* monoclinic Ni2CuAl3 in No. 6: DFT-PBEsol E_f -0.26 eV atom⁻¹
* trigonal TiPbCSn in No. 156, at 4 GPa: DFT-PBEsol (remark: doubtful) magnetization M 0.10 μ_B/atom
* cubic perovskite KMgF3, -1% biaxial strain in the (110) plane: DFT-PBE static dielectric constant ε0 6.7; vs experimental value: unstrained KMgF3 (Pm-3m): static permittivity 5.98
* rhombohedral PtCoNi2Si8 in No. 160, at 6 GPa: PW91 V/N 13.5 A^3/atom
* alpha-MoB2, -2% biaxial strain in the (0001) plane: PET-OMAD-S (machine-learned potential) strain energy 9.091 meV/atom, average in-plane stress (tensile positive) -7.963 GPa
* Rb2BrI in P4/mmm, on the lattice of Cs2BrI: PET-MAD-S 1.6+D3(BJ) (machine-learned potential) stiffness matrix element C44 1.41 GPa
* tetragonal Ba3Sn2 in No. 96, -1% uniaxial strain along [001]: DFT-r2SCAN V/N 40.0 A^3/atom
* ordered In0.5Ga0.5S, two-dimensional crystal, +1% biaxial strain in its plane: DFT-PBEsol average nearest-neighbor distance ⟨dNN⟩ 2.442 Å, vertical distance between the top and bottom atoms 4.887 Å, minimum first-shell distance around Ga 2.393 Å, longest Ga bond length in the first coordination shell 2.608 Å